DFT results

GaAlSb2 [P-4m2], Ru on Ga's site, an ordered alloy
functional: DD-RSH-CAM
dNN(Ru–Sb) at q = +1: 2.53 Å
Ru off-site displacement, q = +1: 0.08 Å
dNN(Ru–Sb) at q = 0: 2.55 Å
Ru off-site displacement, q = 0: 0.07 Å
dNN(Ru–Sb) at q = -1: 2.57 Å
Ru off-site displacement, q = -1: 0.01 Å